At the r²SCAN level, an excess Rh atom in non-crystalline Zr2Al2O7 (charge 0, mean over cells) (remark: a learned potential made the glass) shows an atoms-in-molecules charge of Rh at the migration TS of 0.14 e, a total magnetic moment at the transition state of migration of 1 μ_B, a closest-atom distance from Rh in the transition-state configuration for migration of 2.05 angstrom and a strain energy of the glass at the transition state of migration of 1.08 eV.
At the PBEsol ΔSCF on r2SCAN+rVV10 geometries level, an N atom (in a molecule with no bond to the surface; bonded to 2 C and Si; accepting an H bond from O; one of 3 alike) of intact adsorbed SiH(NMe2)3 on hydroxylated α-Al2O3(0001), with 15.3 bridging OH per nm² (coverage 0.73 per nm²) (remark: its lab check passed, but had no case like this) shows a N 1s BE (vs. E_vac of the adsorbate-free surface, one-point calibration to experiment) of 402.92 eV.